First-principles data

formula & system & functional & remark & Al 2p3/2 CLS relative to the substrate component [eV] \\
\hline
AlN(0001), with three F for every four top Al atoms & surface Al atom (bonded to 3 N, and to C of the adsorbate; 1.6 Å below the adsorbate-free surface's top heavy atom) beside reacted ZnEt2 (split into C2H5Zn (on F) and C2H5 (on Al)), coverage 1.00 per nm² & PBEsol ΔSCF on r2SCAN+rVV10 geometries & its lab check passed, but had no case like this; the slab has an unscreened polarization field; the slab's own field lowers the top's lines by roughly 0.55 eV against the substrate's; other products may be lower & -0.85 \\
bare α-Al2O3(0001) & surface Al atom (bonded to 3 O, and to Cl of the adsorbate; 0.5 Å above the adsorbate-free surface's top heavy atom; one of 2 alike) beside reacted SiCl2 (split into Si (on O) and 2 × Cl (on Al)), coverage 0.73 per nm² & HSE06 ΔSCF on r2SCAN+rVV10 geometries & its lab check passed, but had no case like this; other products may be lower & -0.29 \\